DFT results

- Pca2_1 ZrO2 (100) slab in vacuum (6 cation layers), polar along c, 1×2 lateral cell, bare faces, 1 Y for Zr with 1 H at interstitial sites per 51 Å², at the outermost cation layer: r2SCAN+rVV10 (remark: not checked against measurements; the doped film is only metastable) solution energy, taking up bixbyite Y2O3 and H2O and giving off monoclinic ZrO2 -1.362 eV per Y, change in E_vac(dopant side) − E_vac(far side) due to doping -1.12 eV
- Pca2_1 Hf0.5Zr0.5O2 (010) slab in vacuum (6 cation layers), polar axis c, Hf and Zr in alternate planes, 2×1 cell, bare, doped with 2 Y for Hf and 1 O vacancy per 53 Å² cell, dopants in the outermost cation layer: PBEsol on r2SCAN+rVV10 geometries (remark: not checked against measurements) E_sol (from bixbyite Y2O3, releasing m-HfO2) -0.095 eV per Y, change in E_vac(dopant side) − E_vac(far side) due to doping -1.54 eV
- antipolar Pbca HfO2 (001) slab in vacuum (6 cation layers), Miller indices referred to a 10.0 × 5.2 × 5.0 Å cell, clean surfaces, 2 Y substituting for Hf and 1 O vacancy per 52 Å² cell, dopants in the central layers: PBEsol on r2SCAN+rVV10 geometries (remark: not checked against measurements; includes a rearrangement of a face) E_sol (from bixbyite Y2O3, releasing m-HfO2) 0.313 eV per Y, absolute value of the change in the vacuum potential jump on dopant incorporation 1.08 eV